We ran r2SCAN on CaRhN in P4/mmm and found that its a is 3.590 Å, its lattice parameter c is 3.745 Å, its ρ_calc is 5.401 g/cm3 and its mean distance to the closest neighbouring atom is 2.094 Å.